Computed values

PBEsol+DMFT at 600 K with no U on the anions predicts that orthorhombic PtMn2O6 (space group No. 18) has a DMFT absorption onset (α = 5 μm⁻¹) in the insulating state of 1.2 eV, a DMFT absorption coefficient at 633 nm of 18.5 per μm, a DMFT-calculated reflectivity R at λ = 633 nm of 33 %, a paramagnetic-phase gap from DMFT optics of 0.7 eV and a DMFT-calculated solar absorptivity of the insulator at a film thickness of 200 nm of 78 %. r2SCAN+rVV10 gives hexagonal PbCsSb (space group No. 186) an incompressibility of 22 GPa. r²SCAN predicts that tetragonal AlTa5Ge2 (space group No. 140) has an elastic shear modulus of 127 GPa and a Young's modulus of 317 GPa. DD-r2SCANH with spin-orbit coupling gives monoclinic BiLaO4 (space group No. 15) a calculated band gap of 2.75 eV. r²SCAN gives Sc5PS4 (space group I4/m) a formation energy of -2.06 eV/atom. r2SCAN+rVV10 gives tetragonal ScAsSe3 (space group No. 87) a magnetic moment of 0.00 μB per atom. r2SCAN+rVV10 gives monoclinic ThTe2O6 (space group No. 14) a mass per unit volume of 6.97 g/cc, an energy above the lowest-energy combination of other phases of 51 meV/atom and a cohesive energy of the solid of 5.29 eV/atom. Experiment gives ThTe2O6 (cubic) a density of 5.95 g/cm³ (X-ray density, powder X-ray diffraction). r²SCAN predicts that tetragonal Sc4GeS3 (space group No. 123) has a phonon-limited resistivity at 300 K along the most conductive direction (r2SCAN) of 36.80 μΩ cm, a resistivity anisotropy ρ_max/ρ_min (r2SCAN) of 1.11, a r2SCAN electron-phonon resistivity at 77 K in the Ziman approximation of 5.69 μΩ cm, a temperature coefficient of resistivity (TCR) due to electron-phonon scattering at 300 K, calculated with r2SCAN of 0.368 % per K, a τ_Drude (300 K, r2SCAN) of 6.5 fs and a plasma energy ħω_p (r2SCAN) of 4.37 eV. G₀W₀@r2SCAN gives ZrPdPt2 (space group Cmcm) (start: r²SCAN) a G_0W_0(r²SCAN) QP spectral weight Z at the Fermi energy of 0.72, a Fermi-level band narrowing in r2SCAN-based single-shot GW of 8 % and a G0W0 occupied bandwidth (r2SCAN starting point) of 8.90 eV. HSE06 gives rhombohedral Ga3Mg3N5 (space group No. 160) a magnetic moment of 0.00 μB per atom. r2SCAN+rVV10 predicts that the (001) orthorhombic NbTlSe3 surface (space group No. 36) has a surface energy per unit area of 0.28 J/m2. PBEsol predicts that the (102) tetragonal OsTa3 surface (space group No. 123) has a surface energy per unit area of 2.91 J/m2. r²SCAN predicts that monoclinic BiSb3 (space group No. 11) has a formation energy of 0.01 eV/atom. HSE06 gives spinel In2ZnS4 a magnetic moment of 0.00 μB per atom. r2SCAN+U, with independent particles gives orthorhombic Nb2TaCoO5 (space group No. 38) an optical constant k of the film at 365 nm of 1.58 and a film RI at 365 nm of 2.30. r2SCAN+rVV10 predicts that the (31-2) surface of NaCa2Lu2AsSe2S2 (space group C2/m) has a surface energy per unit area of 0.64 J/m2. r²SCAN gives cubic TlSb (space group No. 225) a magnetic moment of 0.00 μB per atom. r²SCAN predicts that AgAuInGaTe3Se (space group P1) has an elastic shear modulus of 14 GPa and a Young's modulus of 37 GPa. PBEsol gives zeta-phase Ta4C3 a magnetic moment of 0.00 μB per atom. r²SCAN gives PbZr2SnSe6 (space group R-3) a highest hole effective mass in any crystal direction of 1.95 m_0, a VB1–VB2 splitting at the VBM of 1.07 eV, a minimum energy spacing between the highest and second-highest valence bands near the band edge of 0.91 eV and a magnitude of the exchange splitting of the valence band edge of 0.00 eV. r²SCAN predicts that hexagonal GaPtTi (space group No. 194) has a magnetic moment of 0.00 μB per atom. G₀W₀@r2SCAN predicts that rhombohedral Al18Fe8Si5 (space group No. 148) (start: r²SCAN) has a lowest direct QP gap from one-shot GW starting from r2SCAN of 0.53 eV and a difference between the direct and fundamental band gaps (G0W0 from r2SCAN) of 0.16 eV. r2SCAN+U predicts that orthorhombic WCrO4 (space group No. 65) (temperature: 300) (remark: without scattering by spins) has a lattice thermal conductivity along the most conductive direction at 300 K (BTE, r2SCAN+U) of 63.35 W/m·K, an average lattice thermal conductivity of the isotopically pure crystal at 300 K (BTE, r2SCAN+U) of 41.09 W/m·K, an a-axis lattice thermal conductivity κ_lat at 300 K (r2SCAN+U, phonon BTE) of 30.01 W/m·K, a κ_lat,b (300 K, BTE, r²SCAN+U) of 28.17 W/m·K and a κ_L along c at 300 K (r2SCAN+U, phonon BTE) of 63.35 W/m·K. HSE06 predicts that α-Zn3P2 (space group No. 137) has a formation energy of -0.28 eV/atom. In the lab, it shows a formation enthalpy of -159.1 kJ/mol (298 K). HSE06 predicts that tetragonal Ag3PSe4 (space group No. 121) has a magnetic moment of 0.00 μB per atom. r²SCAN predicts that monoclinic PbRaF6 (space group No. 14) has a mass per unit volume of 7.39 g/cc, an energy above the lowest-energy combination of other phases of -75 meV/atom and a cohesive energy of the solid of 4.14 eV/atom. r²SCAN predicts that Li3GeSb3Te7 (space group R3m) has a mass per unit volume of 5.63 g/cc, an energy above the lowest-energy combination of other phases of 36 meV/atom and a cohesive energy of the solid of 2.72 eV/atom. r²SCAN gives rhombohedral AgLaOTe (space group No. 166) a calculated band gap of 1.04 eV. Boltzmann equation in r2SCAN+U gives orthorhombic TiMnBiO5 (space group No. 55) (temperature: 300) (remark: without scattering by spins) an average lattice thermal conductivity at 300 K (r2SCAN+U) of 2.71 W/m·K, a κ_lat along the lowest-conductivity axis (T = 300 K, BTE, r²SCAN+U) of 2.29 W/m·K and a lattice thermal conductivity anisotropy κ_max/κ_min at 300 K (r2SCAN+U, BTE) of 1.38. r²SCAN predicts that the (312) tetragonal LiAlC2N4 surface (space group No. 122) has a surface energy per unit area of 0.73 J/m2. r²SCAN predicts that tetragonal ZnGe5As2 (space group No. 115) (temperature: 150) (remark: without scattering by electrons) has a highest principal lattice thermal conductivity (LTC) at 150 K from an r2SCAN phonon BTE calculation of 69.05 W/m·K, an isotope-pure κ_ph at T = 150 K, averaged over directions (BTE, r2SCAN) of 72.30 W/m·K, a κ_lat along the a axis at 150 K from the phonon Boltzmann equation in r2SCAN of 69.05 W/m·K, a κ_lat,b (150 K, BTE, r2SCAN) of 69.05 W/m·K and a κ_L along c at 150 K (r2SCAN-BTE) of 50.28 W/m·K. HSE06 predicts that cubic Ta6O7 (space group No. 225) has a calculated band gap of 0.00 eV.